| Crystal | Space group | System | Theory | Remark | Result |
|---|---|---|---|---|---|
| Al₃Cu₂ | P-3m1 | nitrogen interstitial, having pushed one Cu off its site | r²SCAN | - | N offset from the closest perfect-lattice Cu site 1.43 Å |
| amorphous indium gallium zinc oxide with an atomic ratio of In:Ga:Zn = 10:1:1 | - | O atom (bonded to 3 In and 1 Zn; 3.94 Å from the defect) at interstitial H (charge -1; as H on metal; nearest metals In at 1.8 Å, In at 2.6 Å, In at 2.9 Å, In at 3.0 Å and In at 3.1 Å) | r²SCAN | not checked against measurements; a learned potential made the glass; the structure isn't a minimum in HSE06; usually not the lowest form at this charge; without the cell's charged background, about 0.2 eV higher per unit of positive charge; with the core hole its sign may differ | O 1s binding energy shift in the initial-state approximation, relative to the O mean in the pristine film 0.07 eV; initial-state O 1s core-level binding energy shift relative to the same atom in the defect-free structure -0.22 eV |
| pseudomorphic Mg on bare cubic TaN(100) | - | - | r²SCAN+rVV10 | this method missed its lab check on wetting; depends on the slab's thickness, as the crystal is unstable; includes a change of the substrate itself; a soft, vacancy-free slab, unlike the real crystal | formation energy per atom of monolayer 1 relative to the unstrained bulk metal (negative = wetting) -0.50 eV; incremental formation energy per atom of layer 2 vs. unstrained bulk metal 0.23 eV; Δγ = (EML/sub − E_sub − N E_bulk)/A -0.84 J m⁻²; mean adatom binding energy in the first ML, gas-phase atom reference (positive = bound) 2.32 eV |
| Cl diffusion along the Σ13 (431)[-111] symmetric tilt grain boundary in fcc Cu | - | - | GGA-PBEsol | the same calculation in r2SCAN missed its lab check | E_segr vs the solute in its ground-state site in bulk Cu (<0 = bound) -1.12 eV |
| zinc-blende GaP | F-43m | O on P's site next to a vacancy of Ga, charge -2, C3v symmetry, local vibrational mode: the 2nd highest of 2, in a phonon gap | PBEsol at r²SCAN's lattice | its lab check passed, but had no case like this; the cell may be too small | vibrational wavenumber in the harmonic approximation using a cell with 64 sites and a single k point 273 cm⁻¹ |
| amorphous Ga-Zn oxide (Ga:Zn = 2:1) | - | O atom (bonded to 2 Ga and 1 Zn; 3.02 Å from the defect) at interstitial H (charge +1; as a hydroxyl; nearest metals Ga at 2.3 Å, Zn at 2.5 Å, Zn at 2.5 Å, Ga at 2.9 Å and Ga at 3.1 Å) | r²SCAN | such values missed their lab check; a learned potential made the glass | oxygen-17 quadrupolar coupling C_Q 5.21 MHz; asymmetry parameter η of the electric field gradient tensor 0.41 |
| the reaction ZrCpCl3* + H* → ZrCl3* + CpH* on Al-terminated D023-ZrAl3(110) | - | - | RPBE//rev-vdW-DF2 | only an estimate, as no saddle converged | activation barrier with respect to the separately adsorbed reactants 1.92 eV |
| Ir(111) + 1/4 ML O (fcc hollows, 2×2) | - | band of the bend of CH bonded to two C and Ru (mixed with the C-C stretch of CH bonded to two C and Ru; the 5th highest in wavenumber of 7 such; 7 modes per cell) at the reacting site after the step RuCp2 → C10H9Ru* + H* (RuCp2 dissociates at a C-H bond of a ring), 1.0 nm² cell | r²SCAN+rVV10 | such values missed their lab check in r2SCAN+rVV10; the product may have lower forms | intensity-weighted ⟨ν̃_harm⟩ 1042 cm⁻¹; harmonic vibrational frequency upon H-to-D isotopic substitution 772 cm⁻¹ |
| monoclinic HfO₂ | - | nitrogen on the oxygen site adjacent to a vacancy on the oxygen sublattice, on the O site with 4 Hf neighbours at a mean 2.20 Å and the O site with 3 Hf neighbours at a mean 2.08 Å, net spin 0 μB at charge +1 and 1 μB at charge 0 | r²SCAN | the host also self-traps holes; such barriers missed their lab check, and real ones can be far lower | classical hole-capture energy barrier from the crossing of the configuration-coordinate curves, initial charge 0 1.12 eV; Eb (Marcus), hole capture, q = 0 1.04 eV |
| hydroxylated (001) face of monoclinic-phase ZrO₂ bearing 7.5 bridging OH groups per square nanometer | - | Hf atom (in C7H11HfN; bonded to N and 5 C, and to 3 O of the surface) of the adsorbed product of the step O-H* + O-Hf(C5H5)(NMe2)2* → (O)2Hf(C5H5)(NMe2)* + HNMe2 (earlier: HfCp(NMe2)3 binds at O-H and loses NMe2 as HNMe2), coverage 0.93 per nm² | PBEsol ΔSCF on r²SCAN+rVV10 geometries | its lab check passed, but had no case like this; its calibration, in a metal, may not carry over; the product may have lower forms; less sure for a transition metal in a compound | binding energy Eb of the hafnium 4f7/2 level with respect to the vacuum level of the surface without adsorbates (calibrated to one measured line) 20.89 eV |
| ZrSiO4 | I41/amd | P on Si's site next to interstitial H, charge 0, Cs symmetry, local vibrational mode: the 2nd highest of 5, a bend or wag of H across its bond to P | RPBE at r²SCAN's lattice | - | harmonic vibrational frequency 1457 cm⁻¹ |
| reaction of MoOCl₄ with CH₃SH to form MoO(CH₃S)Cl₃ and HCl in the gas phase | - | - | PW6B95-D3(BJ)//ωB97X-D3(BJ) | the same calculation in ωB97M-V missed its lab check on activation energies | activation enthalpy at 298 K relative to the separated reactants on the singlet surface 6.4 kJ/mol |
| In on Al's site near the interface of Al2O3 on As-terminated In0.5Ga0.5As(001) | - | 5.1 Å into the amorphous Al2O3 from interface 1, the upper As-terminated (001) face of In0.5Ga0.5As against Al2O3, at a site bonded to 5 O | r²SCAN | one site in one model; a metastable level in HSE06; the glass itself may hold the carrier; includes a wider rearrangement of the stack; not converged with the cell's size; the same calculation in HSE06 missed its lab check | E(-1/-2) − EV, with EV of In₀.₅Ga₀.₅As 0.19 eV |
| amorphous Ta₂O₅ with 4.7 OH/nm² | - | reaction O-AlMe(OiPr)* + H2O → O-Al(OH)(OiPr)* + CH4 (co-reactant's ligand exchange; following O-H* + AlMe2(OiPr) → O-AlMe(OiPr)* + CH4; the grafted Al is bonded to one O and one OH of the surface), 1.27 nm² cell | HSE06-D3(BJ)//r²SCAN+rVV10 | not checked against measurements; one patch of a glass that a learned potential made | pre-reaction adsorption energy, negative when bound -0.75 eV; ΔE_rxn from the separated reactants to the separated products -1.23 eV; E(separated products, best site found) − E(separated reactants) -1.32 eV; E_rxn with the gaseous product still adsorbed, relative to the separated reactants -1.52 eV; desorption energy E_des (gaseous product) 0.29 eV |
| In-Ga-O in the amorphous phase (In:Ga at. ratio 1:2) | - | O atom (bonded to 2 In and 2 Ga at 1.92 to 2.34 Å), defect-free, quenched sample 5 | r²SCAN | such values missed their lab check; a learned potential made the glass | oxygen-17 quadrupolar coupling C_Q 4.60 MHz; asymmetry parameter η of the electric field gradient tensor 0.09 |
| GaAs | F-43m | substitutional C on the Ga site at the As core of the vacancy Frank partial, Burgers vector 1/3⟨111⟩, line along ⟨110⟩, fault plane (111), lowest core structure found, one defect per 16.0 Å of line | r²SCAN | - | dNN(C) at the dislocation core, q = 0 1.93 Å; Löwdin charge on C at the dislocation core in charge state 0 -0.53 e; Hirshfeld-projected atomic moment of carbon at the dislocation core for defect charge 0 0.45 μB; distance of the lowest-energy site from the dislocation core centre, charge state 0 2.1 Å; percentage excess in Voronoi volume, in the pristine core, at its preferred site in charge state 0 2.6 % |
| zinc-blende GeSi | F-43m | cadmium on the silicon site, ordered model, charge -2, no free-carrier scattering, 1e20 defects/cm³ | HSE06 (partly with r²SCAN force constants) + T-matrix and Boltzmann transport | the same calculation in r2SCAN missed its lab check on dopants that give free carriers; the real, disordered material conducts heat much less well | mean inverse phonon lifetime at 0.5 THz from defect-induced force-constant changes alone 0.017 ns⁻¹; mean inverse phonon lifetime at 1 THz from defect-induced force-constant changes alone 0.29 ns⁻¹; mean inverse phonon lifetime at 1.5 THz from defect-induced force-constant changes alone 1.9 ns⁻¹; mean inverse phonon lifetime at 2 THz from defect-induced force-constant changes alone 16 ns⁻¹; mean inverse phonon lifetime at 3 THz from defect-induced force-constant changes alone 120 ns⁻¹; mean inverse phonon lifetime at 4 THz from defect-induced force-constant changes alone 66 ns⁻¹ |
| gaseous Hnacnac | - | name: N,N'-dimethyl-2,4-pentanediimine (enamine) | CCSD(T)//ωB97X-D3(BJ) | - | vertical ionization potential 7.11 eV; AIE 6.92 eV |
| zinc-blende GaSb | F-43m | Be on Ga's site, charge -1, Td symmetry, local vibrational mode: the only one, 3-fold degenerate | PBEsol at r²SCAN's lattice | - | vibrational wavenumber in the harmonic approximation using a cell with 64 sites and a single k point 420 cm⁻¹ |
| α-cristobalite SiO₂(101) surface with 4.9 single silanol groups per nm² | - | band of the symmetric Si-O stretch of O bonded to two Si (mixed with the motion of the slab's own bonds; one mode per cell) at the reacting site after the step O-H* + SiPh(OMe)3 → O-SiPh(OMe)2* + MeOH, 1.6 nm² cell | GGA-PBEsol | not checked against measurements; another conformer than in r2SCAN+rVV10; the product may have lower forms; less sure, as it couples to atoms that were held | infrared intensity per cell for polarization perpendicular to the surface 2.3 km/mol |
| interstitial Nb in amorphous TiB₂ | - | relaxed from the largest voids, mean over sites | r²SCAN | this method missed its lab check; a learned potential made the glass; the glass settled further at some sites; an estimate, as the glass settled further at some sites; single hops understate the barrier to diffusion | solution energy at the saddle point of the lowest-barrier hop, relative to bulk Nb 1.66 eV |
| sinoite (Si₂N₂O) | - | aluminum on the silicon site adjacent to aluminum on the silicon site, charge +1, spin 3/2, about C1 symmetry, nucleus: N with 2 Si at 1.77 to 1.78 Å and 1 Al at 1.89 Å, 2.91 Å from the atom with the most spin | PBEsol on HSE06 geometries | not a gapped ground state in this method | ¹⁴N isotropic hyperfine coupling constant 3.44 MHz; axial part b of the ¹⁴N hyperfine interaction (A∥ = a_iso + 2b) 7.23 MHz; ¹⁴N nuclear quadrupole coupling constant 2.10 MHz; Voronoi atomic spin population ρ 0.467 electrons |
| clean (100) surface of silicon with buckled dimers in a p(2×2) arrangement | - | one impact of a neutral 25 eV Cl atom, incident along the normal, aimed at a point 0.1 Å from the highest Si atom, on a line that passes 0.10 Å from Si at the top and 1.82 Å from Si 1.4 Å below the top, slab at 0 K | PBEsol on r²SCAN geometries | not checked against measurements; the slab is thin for this impact; not converged with the k-mesh; one trajectory, not a mean | net energy change after the Cl impact: relaxed slab with the Cl plus whatever left it at rest, minus pristine slab plus free Cl 2.95 eV |
| In-Ga-O in the amorphous phase (In:Ga at. ratio 3:1) | - | In atom (with a share of the trapped electrons; neighbours O at 2.10, 2.15 and 2.21 Å; nearest metal In at 3.07 Å; 2.59 Å from the defect) at interstitial H (charge -1; as a hydroxyl; nearest metals In at 2.6 Å, In at 2.6 Å, In at 2.9 Å, In at 3.2 Å and In at 3.5 Å) | HSE06 ΔSCF on r²SCAN geometries | not checked against measurements; a learned potential made the glass; metals trap two of the electrons, and in HSE06 such forms are almost never as stable as charge +1; without the cell's charged background, about 0.2 eV higher per unit of positive charge | In 3d core-level shift (CLS) from the mean In binding energy in the pristine film 0.11 eV |